First-principles data

* strontium titanate (100) (Pm-3m)/barium molybdate (001) (I41/a) heterointerface: r2SCAN+rVV10 with HSE06 band edges valence band offset of SrTiO3 with respect to BaMoO4 1.60 eV, conduction band offset of SrTiO3 with respect to BaMoO4 -0.59 eV
* scandium fluoride (110) (Pm-3m)/Na2HgO2(110) (I4/mmm) heterointerface: r2SCAN+rVV10 with HSE06 band edges valence band offset of ScF3 with respect to Na2HgO2 -3.43 eV, conduction band offset of ScF3 with respect to Na2HgO2 2.58 eV
* aluminum antimonide (110) (F-43m)/cadmium selenide (110) (F-43m) heterointerface: r2SCAN+rVV10 with dielectric-dependent hybrid r2SCAN band edges valence band offset of AlSb with respect to CdSe 1.36 eV
* P-4m2 HgCdTe2(100) [zincblende (110)] on I-42d ZnGeP2(110): r2SCAN+rVV10 with HSE06 band edges valence band offset of HgCdTe2 with respect to ZnGeP2 0.08 eV, conduction band offset of HgCdTe2 with respect to ZnGeP2 -1.35 eV
* indium monoselenide (0001) (P63/mmc)/zirconia(101) (P42/nmc) heterointerface: r2SCAN+rVV10 with HSE06 band edges valence band offset of InSe with respect to ZrO2 2.52 eV, conduction band offset of InSe with respect to ZrO2 -2.05 eV
* BaMg2P2(0001) (P-3m1)/BaAgSb(0001) (P63/mmc) heterointerface: r2SCAN+rVV10 with HSE06 band edges valence band offset of BaMg2P2 with respect to BaAgSb -1.74 eV, conduction band offset of BaMg2P2 with respect to BaAgSb -0.34 eV
* strontium zirconate (001) (Pnma)/yttrium scandate (001) (Pnma) heterointerface: r2SCAN+rVV10 with HSE06 band edges valence band offset of SrZrO3 with respect to YScO3 -0.59 eV, conduction band offset of SrZrO3 with respect to YScO3 -1.59 eV
* zinc tin antimonide (100) (I-42d)/InGaSb2(001) (P-4m2) [zincblende (100)] heterointerface, coincidence cell 3: DFT-HSE06 (remark: not checked against measurements) valence band offset of ZnSnSb2 with respect to InGaSb2 0.01 eV, conduction band offset of ZnSnSb2 with respect to InGaSb2 0.26 eV
* cadmium selenide (100) (F-43m)/cadmium sulfide (100) (F-43m) heterointerface, coincidence cell 2: r2SCAN+rVV10 with dielectric-dependent hybrid r2SCAN band edges valence band offset of CdSe with respect to CdS 0.63 eV
* zinc rhodium oxide (100) (Fd-3m)/tin selenide (010) (Cmcm) heterointerface: r2SCAN+rVV10 with HSE06 band edges valence band offset of ZnRh2O4 with respect to SnSe -1.51 eV, conduction band offset of ZnRh2O4 with respect to SnSe 0.94 eV
* zinc sulfide (110) (F-43m)/lanthanum zirconate (110) (Fd-3m) heterointerface: r2SCAN+rVV10 with HSE06 band edges valence band offset of ZnS with respect to La2Zr2O7 1.49 eV, conduction band offset of ZnS with respect to La2Zr2O7 -0.65 eV
* rubidium chloride (100) (Fm-3m)/hafnium silicate (110) (I41/amd) heterointerface: r2SCAN+rVV10 with HSE06 band edges valence band offset of RbCl with respect to HfSiO4 0.81 eV, conduction band offset of RbCl with respect to HfSiO4 -0.18 eV
* Ag2SiS3(10-1) (P21/c)/silicon(111) (Fd-3m) heterointerface: r2SCAN+rVV10 with HSE06 band edges valence band offset of Ag2SiS3 with respect to Si -1.40 eV, conduction band offset of Ag2SiS3 with respect to Si -0.01 eV
* YNiSb(110) (F-43m)/silicon carbide (110) (F-43m) heterointerface: r2SCAN+rVV10 with HSE06 band edges valence band offset of YNiSb with respect to SiC 1.46 eV, conduction band offset of YNiSb with respect to SiC -0.36 eV
* silver iodide (110) (F-43m)/mercuric fluoride (110) (Fm-3m) heterointerface: r2SCAN+rVV10 with HSE06 band edges valence band offset of AgI with respect to HgF2 1.89 eV, conduction band offset of AgI with respect to HgF2 1.68 eV
* R-3m GeSb2Te4(0001) on Fm-3m CaF2(111): r2SCAN+rVV10 with HSE06 band edges valence band offset of GeSb2Te4 with respect to CaF2 5.05 eV